Simulation summary

| Formula | Space group | System | Functional | Remark | Result |
|---|---|---|---|---|---|
| NiIr₃B₃ | R-3 | neutral Va_Ni defect, simulation box of 28 atoms | DFT (r2SCAN) | - | density of electronic states g(E) within roughly 0.4 eV on either side of the Fermi level 0.367 states/eV per atom |
| Nb₃Ta₂HfN₆ | P-6m2 | S_N defect (next to 6 Nb), 1 of 24 replaced | HISS | - | density of electronic states g(E) within roughly 0.4 eV on either side of the Fermi level 0.152 states/eV per atom |
| alpha-copper(II) orthovanadate | - | - | DFT (PBEsol) | - | density of electronic states g(E) within roughly 0.4 eV on either side of the Fermi level 0.319 states/eV per atom; spin polarization around the Fermi energy -37.27 %; highest spin magnetic moment among all atomic sites 0.505 μB |
| TaRh2Zn | I4/mmm | - | hybrid DFT (HSE06) | - | density of electronic states g(E) within roughly 0.4 eV on either side of the Fermi level 0.246 states/eV per atom |
| Ga₂Pd₂LaBa | P-3m1 | Co_Pd defect, 1 of 8 replaced | DFT (r2SCAN) | - | density of electronic states g(E) within roughly 0.4 eV on either side of the Fermi level 0.773 states/eV per atom |
| Sn₂Rh | I4/mcm | As_Sn defect, 1 of 16 replaced | r2SCAN+rVV10 | - | density of electronic states g(E) within roughly 0.4 eV on either side of the Fermi level 0.362 states/eV per atom |
| fcc copper | - | vanadium at a substitutional site, 6.25% V-doped | DFT (r2SCAN) | - | density of electronic states g(E) within roughly 0.4 eV on either side of the Fermi level 0.377 states/eV per atom; spin polarization around the Fermi energy 10.12 %; total spin magnetic moment of the cell 2.936 μB; highest spin magnetic moment among all atomic sites 2.097 μB |
| Zn₃Ti₃N | Fd-3m | Zr_Ti defect, 1 of 12 replaced | optPBE-vdW | - | density of electronic states g(E) within roughly 0.4 eV on either side of the Fermi level 0.749 states/eV per atom |
| ordered Ta₀.₇₅Nb₀.₂₅Se₂ | P-3m1 | - | vdW-DF-cx | - | density of electronic states g(E) within roughly 0.4 eV on either side of the Fermi level 0.524 states/eV per atom |
| Al₂Ag₅ | P-1 | - | N12 | - | density of electronic states g(E) within roughly 0.4 eV on either side of the Fermi level 0.279 states/eV per atom |
| CoPdNi10 | Imm2 | - | r2SCAN+rVV10 | - | density of electronic states g(E) within roughly 0.4 eV on either side of the Fermi level 1.309 states/eV per atom; spin polarization around the Fermi energy -77.06 %; highest spin magnetic moment among all atomic sites 2.062 μB |
| Ge₃C₂ | I-4m2 | - | hybrid DFT (HSE06) | - | density of electronic states g(E) within roughly 0.4 eV on either side of the Fermi level 0.037 states/eV per atom |
| TiPt4Se5Te5 | P3m1 | P substituting for Te (site 2 of 5), 6.67% P | r2SCAN+D3(BJ) | - | density of electronic states g(E) within roughly 0.4 eV on either side of the Fermi level 0.359 states/eV per atom; spin polarization around the Fermi energy 14.52 %; highest spin magnetic moment among all atomic sites 0.207 μB |
| TiFe4Zn | F-43m | - | DFT (r2SCAN) | doubtful | density of electronic states g(E) within roughly 0.4 eV on either side of the Fermi level 0.763 states/eV per atom; spin polarization around the Fermi energy -44.25 %; highest spin magnetic moment among all atomic sites 2.432 μB |
| In₃Ni₂ | P-3m1 | Mg_Ni defect, 1 of 12 replaced | DFT (LDA) | - | density of electronic states g(E) within roughly 0.4 eV on either side of the Fermi level 0.333 states/eV per atom |
| GaZr₄Sb | P4/mcc | - | hybrid DFT (HSE06) | - | density of electronic states g(E) within roughly 0.4 eV on either side of the Fermi level 0.498 states/eV per atom |
| V₄PS₈ | F-43m | - | optB86b-vdW | - | density of electronic states g(E) within roughly 0.4 eV on either side of the Fermi level 0.665 states/eV per atom; spin polarization around the Fermi energy -1.39 %; highest spin magnetic moment among all atomic sites 0.203 μB |
| Ir₃Ba₂O₉ | I23 | La_Ba defect, 1 of 4 replaced | DFT (LDA) | - | density of electronic states g(E) within roughly 0.4 eV on either side of the Fermi level 0.586 states/eV per atom |
| AlHf₃N | Cmcm | - | MS0 | - | density of electronic states g(E) within roughly 0.4 eV on either side of the Fermi level 0.493 states/eV per atom |
| Zn₄PdIr₂ | I4/mmm | - | r2SCAN+SOC | - | density of electronic states g(E) within roughly 0.4 eV on either side of the Fermi level 0.255 states/eV per atom |
| Ir₃MgSr₂Sb₄ | P-4m2 | neutral Va_Sr defect, simulation box of 30 atoms | r2SCAN+SOC | - | density of electronic states g(E) within roughly 0.4 eV on either side of the Fermi level 0.540 states/eV per atom |
| In₃ZrHf₃ | P6₃/m | - | DFT (r2SCAN) | - | density of electronic states g(E) within roughly 0.4 eV on either side of the Fermi level 0.637 states/eV per atom |
| Ge₂SiC | R3m | - | DFT (r2SCAN) | - | density of electronic states g(E) within roughly 0.4 eV on either side of the Fermi level 0.121 states/eV per atom |
| LaRu2Sb2 | Cmme | Mn substituting for Ru (5-fold site), 1 in 12 | vdW-DF-cx | - | density of electronic states g(E) within roughly 0.4 eV on either side of the Fermi level 0.682 states/eV per atom; spin polarization around the Fermi energy -8.96 %; total spin magnetic moment of the cell 3.323 μB; highest spin magnetic moment among all atomic sites 3.090 μB |